Simulation summary

At the harmonic transition-state theory on rev-vdW-DF2 level, the reaction SiHCl2* → SiCl2* + H* on Ni/Si-terminated NiSi(111) (remark: this method missed its lab check on barriers) shows a log10 k_fwd (s⁻¹) at 200 °C of 9.9, a log10 k_fwd (s⁻¹) at 300 °C of 10.4, a log10 k_fwd (s⁻¹) at 400 °C of 10.7 and a common logarithm of the rate constant of the back reaction in s⁻¹ per site, at 300 °C and unit coverages of 5.6.

At the harmonic transition-state theory on RPBE//rev-vdW-DF2 level, the bond-breaking step that turns adsorbed CH3NH into adsorbed CH2NH plus hydrogen adatom on Al/Sc-terminated Al3Sc(111) shows a log10 k_fwd (s⁻¹) at 200 °C of 2.7, a log10 k_fwd (s⁻¹) at 300 °C of 4.5, a log10 k_fwd (s⁻¹) at 400 °C of 5.7 and a common logarithm of the rate constant of the back reaction in s⁻¹ per site, at 300 °C and unit coverages of 4.9.

According to harmonic transition-state theory on rev-vdW-DF2, MoO2(NH)Cl2(ad) → MoO2(NH)Cl(ad) + Cl(ad) on β-Mo2N(001) (Mo/N-terminated) (remark: this method missed its lab check on barriers) has a log10 k_fwd (s⁻¹) at 200 °C of 11.9, a log10 k_fwd (s⁻¹) at 300 °C of 12.1 and a log10 k_fwd (s⁻¹) at 400 °C of 12.3.

According to harmonic transition-state theory on optB88-vdW//rev-vdW-DF2, H atom transfer from adsorbed CH3CCH2 to the Al-terminated RuAl(100) surface, leaving CH2CCH2* (remark: the same calculation in rev-vdW-DF2 missed its lab check on barriers) has a log10 k_fwd (s⁻¹) at 200 °C of 0.5, a log10 k_fwd (s⁻¹) at 300 °C of 2.5, a log10 k_fwd (s⁻¹) at 400 °C of 3.9 and a common logarithm of the rate constant of the back reaction in s⁻¹ per site, at 300 °C and unit coverages of 3.1.

At the harmonic transition-state theory on rev-vdW-DF2 level, the reaction BH2N(CH3)2* → N(CH3)2* + BH2* on Mo(110) (remark: this method missed its lab check on barriers) shows a log10 k_fwd (s⁻¹) at 200 °C of 1.8, a log10 k_fwd (s⁻¹) at 300 °C of 4.0, a log10 k_fwd (s⁻¹) at 400 °C of 5.5, a common logarithm of the rate constant of the back reaction in s⁻¹ per site, at 300 °C and unit coverages of 5.1 and a log10 of the probability of reaction per surface impingement from the gas at 300 °C of 0.0.

At the harmonic transition-state theory on rev-vdW-DF2 level, the reaction CH3N(CH2)CH2CN(CH3)CH3* + O* → CH3N(CH)CH2CN(CH3)CH3* + OH* on Ni(111) (remark: this method missed its lab check on barriers) shows a lg(kf/s⁻¹) at 200 °C, site-normalised, unit coverages of 0.7, a lg(kf/s⁻¹) at 300 °C, site-normalised, unit coverages of 2.9, a lg(kf/s⁻¹) at 400 °C, site-normalised, unit coverages of 4.6 and a common logarithm of the rate constant of the back reaction in s⁻¹ per site, at 300 °C and unit coverages of 4.7.

According to harmonic transition-state theory on rev-vdW-DF2, the reaction Rh(acac)(cod)* → Rh(cyclo[CH2CH2CHCHCH2CHCHCH])(acac)* + H* on Rh(111) (acac: acetylacetonate, cod: 1,5-cyclooctadiene) (remark: this method missed its lab check on barriers) has a log10 k_fwd (s⁻¹) at 200 °C of 6.5, a log10 k_fwd (s⁻¹) at 300 °C of 7.6, a log10 k_fwd (s⁻¹) at 400 °C of 8.3, a common logarithm of the rate constant of the back reaction in s⁻¹ per site, at 300 °C and unit coverages of 3.6 and a log10 of the probability of reaction per surface impingement from the gas at 300 °C of 0.0.

At the harmonic transition-state theory on optB88-vdW//rev-vdW-DF2 level, F atom transfer from adsorbed SiF2CH3 to the Si-terminated NbSi2(10-12) surface, leaving SiFCH3* (remark: the same calculation in rev-vdW-DF2 missed its lab check on barriers) shows a log10 k_fwd (s⁻¹) at 200 °C of 8.1, a log10 k_fwd (s⁻¹) at 300 °C of 8.9, a log10 k_fwd (s⁻¹) at 400 °C of 9.4 and a common logarithm of the rate constant of the back reaction in s⁻¹ per site, at 300 °C and unit coverages of 11.4.

At the harmonic transition-state theory on rev-vdW-DF2 level, the step in which adsorbed Ru(C2H5)Cl3 and adsorbed H react to give adsorbed RuCl3 and adsorbed C2H6 on Ru(0001) (remark: this method missed its lab check on barriers; only an estimate, as no saddle converged; further bonds break past the saddle) shows a lg(kf/s⁻¹) at 200 °C, site-normalised, unit coverages of 4.1, a lg(kf/s⁻¹) at 300 °C, site-normalised, unit coverages of 5.8, a lg(kf/s⁻¹) at 400 °C, site-normalised, unit coverages of 7.1 and a common logarithm of the rate constant of the back reaction in s⁻¹ per site, at 300 °C and unit coverages of 8.9.

According to harmonic transition-state theory on r2SCAN+rVV10//rev-vdW-DF2, P(CH3)3(ads) → P(CH3)2(ads) + CH3(ads) on Cu(111) (remark: the same calculation in rev-vdW-DF2 missed its lab check on barriers) has a log10 k_fwd (s⁻¹) at 200 °C of -4.4, a log10 k_fwd (s⁻¹) at 300 °C of -1.4, a log10 k_fwd (s⁻¹) at 400 °C of 0.8, a common logarithm of the rate constant of the back reaction in s⁻¹ per site, at 300 °C and unit coverages of 3.1 and a log10 of the probability of reaction per surface impingement from the gas at 300 °C of -2.9.

According to harmonic transition-state theory on r2SCAN+rVV10//rev-vdW-DF2, the reaction Al(C2H5)(Cp)* → Al(C2H5)* + (Cp)* on Al/Ni-terminated NiAl(110) (remark: the same calculation in rev-vdW-DF2 missed its lab check on barriers; no saddle was found on the path) has a log10 k_fwd (s⁻¹) at 200 °C of 11.1, a log10 k_fwd (s⁻¹) at 300 °C of 11.5, a log10 k_fwd (s⁻¹) at 400 °C of 11.7 and a common logarithm of the rate constant of the back reaction in s⁻¹ per site, at 300 °C and unit coverages of 9.3.

At the harmonic transition-state theory on RPBE//rev-vdW-DF2 level, the reaction SiF2N(CH3)2* → N(CH3)2* + SiF2* on Si-terminated MnP-type RhSi(011) (axes b < a < c) shows a log10 k_fwd (s⁻¹) at 200 °C of 8.9, a log10 k_fwd (s⁻¹) at 300 °C of 9.7, a log10 k_fwd (s⁻¹) at 400 °C of 10.2 and a common logarithm of the rate constant of the back reaction in s⁻¹ per site, at 300 °C and unit coverages of 9.2.

According to harmonic transition-state theory on optB88-vdW//rev-vdW-DF2, the formation of Al(N(CH3)3)* and H* from AlH(N(CH3)3)* on the IrAl(110) surface terminated by Al and Ir atoms (remark: the same calculation in rev-vdW-DF2 missed its lab check on barriers; a bond is so stretched that an adsorbate may be little more than its pieces) has a log10 k_fwd (s⁻¹) at 200 °C of 12.5, a log10 k_fwd (s⁻¹) at 300 °C of 12.7 and a log10 k_fwd (s⁻¹) at 400 °C of 12.8.

According to harmonic transition-state theory on r2SCAN+rVV10//rev-vdW-DF2, Cl–H bond scission in adsorbed HCl on Ir(111) with a Cl precoverage of 6.8 × 10^14 cm⁻² (1.03 nm² cell) (remark: the same calculation in rev-vdW-DF2 missed its lab check on clean surfaces' barriers; an adsorbed state may be short-lived) has a log10 k_fwd (s⁻¹) at 200 °C of 12.5, a log10 k_fwd (s⁻¹) at 300 °C of 12.4 and a log10 k_fwd (s⁻¹) at 400 °C of 12.4.

At the harmonic transition-state theory on optB88-vdW//rev-vdW-DF2 level, the bond-breaking step that turns adsorbed BBB into adsorbed B2 plus boron adatom on Al/Rh-terminated RhAl(110) (remark: the same calculation in rev-vdW-DF2 missed its lab check on barriers; the barrier may be too low, as DFT didn't follow the whole path) shows a log10 k_fwd (s⁻¹) at 200 °C of -0.3, a log10 k_fwd (s⁻¹) at 300 °C of 2.0, a log10 k_fwd (s⁻¹) at 400 °C of 3.6 and a common logarithm of the rate constant of the back reaction in s⁻¹ per site, at 300 °C and unit coverages of 6.7.

According to harmonic transition-state theory on r2SCAN+rVV10//rev-vdW-DF2, the reaction Ir(Me-amd)(CO)2* + H* → Ir(CO)2* + HMe-amd* on Si-terminated IrSi(011) (axes b < a < c) (HMe-amd: N,N'-dimethylacetamidine, Me-amd: N,N'-dimethylacetamidinate) (remark: the same calculation in rev-vdW-DF2 missed its lab check on barriers) has a lg(kf/s⁻¹) at 200 °C, site-normalised, unit coverages of 7.4, a lg(kf/s⁻¹) at 300 °C, site-normalised, unit coverages of 8.3, a lg(kf/s⁻¹) at 400 °C, site-normalised, unit coverages of 9.0 and a common logarithm of the rate constant of the back reaction in s⁻¹ per site, at 300 °C and unit coverages of 2.4.

At the harmonic transition-state theory on optB88-vdW//rev-vdW-DF2 level, the reaction Ti(N(CH3)2)3(Cp)* + H* → Ti(N(CH3)2)2(Cp)* + HN(CH3)2* on Si-terminated C54-TiSi2(111) (remark: the same calculation in rev-vdW-DF2 missed its lab check on barriers; the saddle is only one stage's, and another may be higher; DFT didn't follow the whole path) shows a lg(kf/s⁻¹) at 200 °C, site-normalised, unit coverages of 5.5, a lg(kf/s⁻¹) at 300 °C, site-normalised, unit coverages of 7.0, a lg(kf/s⁻¹) at 400 °C, site-normalised, unit coverages of 8.1 and a common logarithm of the rate constant of the back reaction in s⁻¹ per site, at 300 °C and unit coverages of 3.4.

At the harmonic transition-state theory on RPBE//rev-vdW-DF2 level, CHNC(CH3)NC* → CNC(CH3)NC* + H* on Co(0001) shows a log10 k_fwd (s⁻¹) at 200 °C of 13.0, a log10 k_fwd (s⁻¹) at 300 °C of 13.1, a log10 k_fwd (s⁻¹) at 400 °C of 13.1 and a common logarithm of the rate constant of the back reaction in s⁻¹ per site, at 300 °C and unit coverages of 5.4.

At the harmonic transition-state theory on rev-vdW-DF2 level, the reaction MoBr2* → MoBr* + Br* on Si-terminated tetragonal MoSi2(112) precovered with 12.1 O per nm² (1.24 nm² cell) (remark: this method missed its lab check on clean surfaces' barriers; the surface itself rearranges; a bond is so stretched that an adsorbate may be little more than its pieces; the layer has a lower arrangement that the search missed; the saddle has no imaginary mode on a rigid slab; may include a further rebuilding of the surface) shows a log10 k_fwd (s⁻¹) at 200 °C of 4.2, a log10 k_fwd (s⁻¹) at 300 °C of 5.7 and a log10 k_fwd (s⁻¹) at 400 °C of 6.7.

According to harmonic transition-state theory on RPBE//rev-vdW-DF2, the reaction SiH3Cl* → SiH3* + Cl* on Si-terminated ZrSi2(021) (axes c < a < b) (remark: DFT didn't follow the whole path) has a log10 k_fwd (s⁻¹) at 200 °C of 10.0, a log10 k_fwd (s⁻¹) at 300 °C of 10.3, a log10 k_fwd (s⁻¹) at 400 °C of 10.6, a common logarithm of the rate constant of the back reaction in s⁻¹ per site, at 300 °C and unit coverages of 0.0 and a log10 of the probability of reaction per surface impingement from the gas at 300 °C of -6.3.

According to harmonic transition-state theory on optB88-vdW//rev-vdW-DF2, CH3CH2CH2CH3* → CH3CH2CH2CH2* + H* on W(110) (remark: the same calculation in rev-vdW-DF2 missed its lab check on barriers) has a log10 k_fwd (s⁻¹) at 200 °C of 5.6, a log10 k_fwd (s⁻¹) at 300 °C of 6.8, a log10 k_fwd (s⁻¹) at 400 °C of 7.6, a common logarithm of the rate constant of the back reaction in s⁻¹ per site, at 300 °C and unit coverages of 1.8 and a log10 of the probability of reaction per surface impingement from the gas at 300 °C of -4.3.

At the harmonic transition-state theory on optB88-vdW//rev-vdW-DF2 level, the elementary step cyclo[CH(SiCl2)CHCHCHCH]_ads → Cp_ads + SiCl2_ads at the silicon-terminated TaSi2(10-12) surface (remark: the same calculation in rev-vdW-DF2 missed its lab check on barriers; no saddle was found on the path) shows a log10 k_fwd (s⁻¹) at 200 °C of 5.7, a log10 k_fwd (s⁻¹) at 300 °C of 7.3, a log10 k_fwd (s⁻¹) at 400 °C of 8.5 and a common logarithm of the rate constant of the back reaction in s⁻¹ per site, at 300 °C and unit coverages of 9.1.

At the harmonic transition-state theory on optB88-vdW//rev-vdW-DF2 level, the reaction cyclo[CH2CH2CH2CH2CH2CH2]* → cyclo[CH2CH2CH2CH2CH2CH]* + H* on Si-terminated Mo5Si3(110) (remark: the same calculation in rev-vdW-DF2 missed its lab check on barriers; no saddle was found on the path) shows a log10 k_fwd (s⁻¹) at 200 °C of 1.7, a log10 k_fwd (s⁻¹) at 300 °C of 3.6, a log10 k_fwd (s⁻¹) at 400 °C of 5.0, a common logarithm of the rate constant of the back reaction in s⁻¹ per site, at 300 °C and unit coverages of 3.0 and a log10 of the probability of reaction per surface impingement from the gas at 300 °C of -6.5.

According to harmonic transition-state theory on r2SCAN+rVV10//rev-vdW-DF2, the reaction Ta(NH3)Br* → Ta(HBr)(NH2)* on N-terminated ε-TaN(10-11) (remark: the same calculation in rev-vdW-DF2 missed its lab check on barriers) has a log10 k_fwd (s⁻¹) at 200 °C of -7.3, a log10 k_fwd (s⁻¹) at 300 °C of -3.7, a log10 k_fwd (s⁻¹) at 400 °C of -1.1 and a log10 kr (s⁻¹) for the reverse reaction at 300 °C of 9.7.